Calculated properties

According to r2SCAN with half a core hole, an O atom (neighbours Ga at 1.84 Å (which has 4 O), Zn at 2.02 Å (4 O), In at 2.11 Å (5 O); 3.22 Å from the defect) at an O vacancy (charge +2; the missing O was bonded to 4 Zn; nearest metals Zn at 2.3 Å, Zn at 2.4 Å, Zn at 2.4 Å, Zn at 3.3 Å and Zn at 3.4 Å) in amorphous InGaZnO4 (a-InGaZnO4) (remark: such values missed their lab check; a learned potential made the glass) has an O K-edge absorption onset shift relative to the same atom without the defect of -0.75 eV and an O K-edge XAS spectral centroid relative to that of the same atom in the absence of the defect of 0.02 eV.